First-principles data

Formula & System & Method & Remark & Result \\
\hline
amorphous Al2SiO5 & H on O's site, mean over sites & HSE06 & this method failed its lab check; a learned potential made the glass; HSE06 spreads holes too much in silica; only 3 of 6 sites gave a value & U_eff (q = 0) -0.56 eV \\
amorphous Hf61Si24Zr15 oxynitride with 23% N & - & r²SCAN+rVV10 & a learned potential made the glass & harmonic specific heat at 100 K 0.129 J/g·K; harmonic specific heat at 150 K 0.193 J/g·K; harmonic specific heat at 200 K 0.244 J/g·K; harmonic specific heat at 250 K 0.285 J/g·K; harmonic specific heat at 300 K 0.316 J/g·K; harmonic specific heat at 400 K 0.357 J/g·K \\
non-crystalline GaGeSe (atomic ratio Ga:Ge:Se = 12:24:64) & - & r²SCAN+rVV10 & a learned potential made the glass; its conductivities tend to be high & glass-limit thermal conductivity at 300 K from Cahill's formula 0.31 W/m·K; Cahill-Pohl minimum thermal conductivity at high temperature 0.31 W/m·K; longitudinal wave velocity 2.50 km s⁻¹; shear-wave velocity VS 1.39 km s⁻¹ \\
amorphous Ge10As5Se45Te40 & - & r²SCAN+rVV10 & a learned potential made the glass & harmonic specific heat at 500 K 0.252 J/g·K; harmonic specific heat at 600 K 0.253 J/g·K \\
amorphous Sn59Al25Ga16 oxide & - & r²SCAN+rVV10 & a learned potential made the glass & harmonic specific heat at 500 K 0.524 J/g·K; harmonic specific heat at 600 K 0.544 J/g·K \\
non-crystalline InGaZnO4 & Ni interstitial, averaged over sites & HSE06 & this method failed its lab check; a learned potential made the glass & (2+/3+) CTL above the VBM 0.65 eV; (2+/3+) CTL below the CBM 2.04 eV \\
non-crystalline Hf19.7Ti10.3Si3.3O66.7 & - & r²SCAN+rVV10 & a learned potential made the glass & harmonic specific heat at 500 K 0.423 J/g·K; harmonic specific heat at 600 K 0.439 J/g·K \\
a-WMoB (atomic ratio W:Mo:B = 59:31:10) & - & r2SCAN & a learned potential made the glass; some cells are partly ordered; this method failed its lab check & total thermal conductivity κ at 300 K 5.88 W/m·K; ke (T = 300 K) 5.30 W/m·K; κL(300 K) 0.58 W/m·K \\